hybrid DFT (HSE06) run on quartz (silica) (P3221), Mg-N pair (Mg(Si)–N(O)), charge -1, spin 1, about C1 symmetry, nucleus: O with 2 Si at 1.60 to 1.61 Å, 2.7 Å from the atom with the most spin finished: site-projected net spin of p character (PAW sphere) = 0.018 electrons
hybrid DFT (HSE06) run on copper atom replacing molybdenum in a free-standing 2H-MoS2 monolayer (remark: such sites, shapes and spins missed their lab check) finished: d_min(Cu–S) in charge state +1 = 2.31 Å, atomic charge of Cu by Bader partitioning, total charge +1 = 0.62 e, total spin magnetization for charge state 0 = 5 μ_B, d_min(Cu–S) in charge state 0 = 2.40 Å, atomic charge of Cu by Bader partitioning, total charge 0 = 0.66 e, total spin magnetization for charge state -1 = 4 μ_B
ωB97M-V//ωB97X-D3(BJ) run on gas-phase cleavage of the parent ion PbOCl2⁺ into the fragment ion PbCl2⁺ and atomic O (remark: not checked against measurements) finished: energy of dissociation at 0 K = 0.98 eV
PBEsol + Boltzmann transport with a constant mean free path run on Heusler Au2ZrIn (Fm-3m), r2SCAN structure (remark: the same calculation in r2SCAN missed its lab check) finished: Hall carrier concentration nH at 295 K (from the magnitude of the mean RH) = 1.41 ×10²² cm⁻³, Hall mobility per nanometre of carrier mean free path (T = 295 K) = 3.07 cm² V⁻¹ s⁻¹
HSE06 on r2SCAN geometries run on amorphous 5:1:6 indium-gallium-zinc oxide, O atom (bonded to 2 In and 1 Zn; to 2 In and 2 Zn without the defect; 3.51 Å from the defect) at interstitial H (charge -1; as a hydroxyl; nearest metals In at 2.6 Å, In at 2.7 Å, In at 2.7 Å, Zn at 2.8 Å and Ga at 2.9 Å) (remark: such values missed their lab check; a learned potential made the glass; metals trap two of the electrons, and in HSE06 such forms are almost never as stable as charge +1; includes a lasting rearrangement of the glass) finished: C_Q(¹⁷O) = 4.24 MHz
HSE06 on r2SCAN geometries run on underdense amorphous InGaZnO4 of density 5.24 g/cm³, O atom (bonded to 1 In and 2 Ga; 2.91 Å from the defect) at an O vacancy holding one H (charge +1; as H on metal; the missing O was bonded to 1 In, 1 Ga and 1 Zn; nearest metals Zn at 1.8 Å, In at 2.0 Å, Ga at 2.8 Å, Zn at 3.0 Å and Zn at 3.3 Å) (remark: such values missed their lab check; a learned potential made the glass; the structure isn't a minimum in HSE06) finished: C_Q(¹⁷O) = 5.54 MHz
DFT (r2SCAN) run on cobalt monosilicide (CoSi) (P213), free-standing 0.66 nm thick (100) film, 12 atomic layers, both faces Co/Si-terminated and cut 0.87 Å above the next Co/Si layer, with 5.2 N atoms/nm² adsorbed in an ordered layer on the top face (remark: magnetic here, unlike the bulk, perhaps spuriously) finished: z(N) − z(highest film atom) = 0.52 Å, minimum distance between adsorbed N and its nearest Si neighbor = 1.70 Å, minimum distance between adsorbed N and its nearest Co neighbor = 2.07 Å
r2SCAN+rVV10 run on vacancy-compensated Ca-doped Pca2₁ HfO2, Ca on 9.38% of cation sites and vacancies on 4.69% of O sites, stress-free, one quasi-random Hf29Ca3O61 cell (remark: not checked against measurements; the polar phase is strongly distorted; a more distorted form of the stress-free polar phase is lower) finished: calculated energy gap (counting any defect levels) = 4.4 eV
rev-vdW-DF2 run on the reaction C2H6* → C2H5* + H* on N/Ti-terminated TiN(100) finished: length of the breaking C-H bond in the transition state = 1.61 Å, modulus of the imaginary harmonic frequency of the transition structure on a rigid slab = 594 cm⁻¹, total net Bader charge of the adsorbed species in the TS geometry = -0.14 e, ZPE correction to the forward barrier = -0.13 eV
DFT (LDA) run on antipolar orthorhombic Pbca Hf0.5Zr0.5O2 with an aluminum cation fraction of 6.25% and a compensating oxygen-vacancy concentration of 1.56% of O sites, clamped to the polar phase's (111) plane at +1% biaxial strain, in its own lowest orientation, one quasi-random Hf15Zr15Al2O63 cell (remark: not checked against measurements) finished: minimum pseudocubic lattice parameter = 4.970 Å, length of the middle pseudocubic axis = 5.025 Å, maximum pseudocubic lattice parameter = 5.188 Å
rev-vdW-DF2//r2SCAN+rVV10 run on amorphous Si3N4 with 4.3 NH2 and 4.3 NH per nm², (benzene)(1,3-cyclohexadiene)ruthenium adsorbed, 1.16 nm² cell (remark: not checked against measurements; one patch of a glass that a learned potential made; the slab has a lower form) finished: energy of molecular adsorption, with negative values meaning bound = -0.79 eV
DFT-PBEsol run on a (100) superlattice of rutile TiO2 and HfO2, 2 and 2 cation planes in turn, stress-free, space group Pc, the ideal rutile cell's axes, single domain at 0 K and fixed strain (remark: the same calculation in r2SCAN+rVV10 missed its lab check; the cell is polar, so this may be a frozen ferroelectric's response; undoped rutile TiO2 comes out much too soft) finished: lowest principal static dielectric constant = 32.1, principal static dielectric constant ε2 (ε1 ≤ ε2 ≤ ε3) = 37.9, max. principal static k-value = 43.6